DFT results

MgZn3Te4 [P-43m], -3% biaxial strain in the (110) plane by PBEsol (remark: doubtful) → static dielectric constant 10
Ga2AlP2As [Cm] by PBEsol → static dielectric constant 13
monoclinic Ag1 Al1 O1 S3 Zn2 [Cm] by r2SCAN → static dielectric constant 9
orthorhombic Ca2 S1 Se2 Sr1 [Immm] by PBEsol → static dielectric constant 12
tetragonal Al6 As5 P1 [P$\bar{4}$m2] by PBEsol → static dielectric constant 11
tetragonal Be1 Cd1 O2 [I$\bar{4}$2d] by r2SCAN+D3(BJ)-ATM → static dielectric constant 11
hexagonal Ag1 Au1 I2 [P6$_{3}$/mmc] by PBEsol (remark: doubtful) → static dielectric constant 8
tetragonal ordered Zn$_{2}$PI$_{0.5}$Br$_{0.5}$ [I$\bar{4}$] by PBEsol → static dielectric constant 14
monoclinic Ag2 Au1 F6 Na3 [C2/m], ε$_{biax}$ = +1.6% in the (001) plane, all other strains zero by PBEsol → static dielectric constant 6
ilmenite-type NaNbO3 [R-3], -1% biaxial strain in the (0001) plane by r2SCAN → static dielectric constant 14; vs measured: unstrained NaNbO3 (perovskite, Pbcm): static permittivity 350
RbAg2AuS2 [C2/m] by PBEsol → static dielectric constant 9
orthorhombic ordered In$_{0.25}$Al$_{0.75}$Sb [Pmm2] by PBEsol (remark: doubtful) → static dielectric constant 15
rhombohedral Be1 Hg1 S5 Zn3 [R3m] by PBEsol (remark: doubtful) → static dielectric constant 11
monoclinic Li2 O4 Rb2 Th1 [C2/m], +0.75% (010) biaxial strain by PBEsol → static dielectric constant 14
Sr2SiF8 [C2/m] by r2SCAN+D3(BJ) → static dielectric constant 6
orthorhombic ordered ZnS$_{0.4}$Se$_{0.6}$ [Imm2], uniaxial [010] strain of +1.2% by r2SCAN → static dielectric constant 9